First-principles data

- Pd8Au2Te(110) surface (C2/m), 7.8 Å film: PBEsol electronic density of states near the Fermi level (within about 0.2 eV) 0.951 states/eV per atom
- α-lithium iridate(010) surface, 4.2 Å film: r2SCAN+rVV10 electronic density of states near the Fermi level (within about 0.2 eV) 0.648 states/eV per atom
- Sc3Rh2(0001) surface (P-3m1), 11.0 Å film: r2SCAN (remark: doubtful) electronic density of states near the Fermi level (within about 0.2 eV) 0.790 states/eV per atom
- WFeIr2(100) surface (I4/mmm), 3.8 Å film: LDA+SOC electronic density of states near the Fermi level (within about 0.2 eV) 1.332 states/eV per atom, highest spin magnetic moment among all atomic sites 2.200 μB, maximum on-site orbital magnetic moment (absolute value) 0.103 μB
- MoPd5(010) surface (Cmmm), 17.4 Å film: PBEsol electronic density of states near the Fermi level (within about 0.2 eV) 0.945 states/eV per atom
- RuPt2Al4 (R-3m), (11-20) surface, 10.5 Å film: r2SCAN electronic density of states near the Fermi level (within about 0.2 eV) 0.408 states/eV per atom
- Hf5In(110) surface (P4/mmm), 8.8 Å film: HSE06 electronic density of states near the Fermi level (within about 0.2 eV) 0.815 states/eV per atom
- α″-Fe8N(101) surface, 8.3 Å film: PBEsol electronic density of states near the Fermi level (within about 0.2 eV) 0.915 states/eV per atom, spin polarisation in the vicinity of the Fermi level -23.86 %, highest spin magnetic moment among all atomic sites 2.865 μB
- Ca2Cu3O5(100) surface (Cmmm), 7.7 Å film: HISS electronic density of states near the Fermi level (within about 0.2 eV) 0.312 states/eV per atom
- Ca2Ni (Cmcm): LDA electronic density of states near the Fermi level (within about 0.2 eV) 0.700 states/eV per atom
- MoPd2(100) surface (Cmcm), 12.3 Å film: LDA electronic density of states near the Fermi level (within about 0.2 eV) 1.061 states/eV per atom
- IrPd3 (I4/mmm), (100) surface, 7.8 Å film: PBEsol electronic density of states near the Fermi level (within about 0.2 eV) 1.520 states/eV per atom
- Ba2MgSn6(10-10) surface (P-3m1), 12.0 Å film: PBEsol (remark: doubtful) electronic density of states near the Fermi level (within about 0.2 eV) 0.404 states/eV per atom
- NbIr(101) surface (P4/mmm), 4.6 Å film: HSE06 (remark: doubtful: the cells may differ in a second way, such as a distortion that only some of them made, so their differences needn't come from the stated change) electronic density of states near the Fermi level (within about 0.2 eV) 0.679 states/eV per atom
- TiTa5W6(001) surface (Immm), 20.3 Å film: HISS electronic density of states near the Fermi level (within about 0.2 eV) 0.789 states/eV per atom
- Co2ZnGe (P4/mmm), (110) surface, 10.0 Å film: HSE06 electronic density of states near the Fermi level (within about 0.2 eV) 0.452 states/eV per atom